Calculated properties

With LAK on r²SCAN geometries, we obtain for an In atom (bonded to 5 O and 1 H; to 6 O without the defect; 1.94 Å from the defect) at an O vacancy holding one H (charge +1; as H on metal; the missing O was bonded to 3 In and 1 Zn; nearest metals Zn at 2.1 Å, In at 2.1 Å, In at 2.6 Å, In at 2.8 Å and Ga at 3.0 Å) in amorphous InGaZnO₄ (remark: such values missed their lab check, which had only other elements; a learned potential made the glass; the structure isn't a minimum in HSE06) a ¹¹⁵In C_Q of -236 MHz.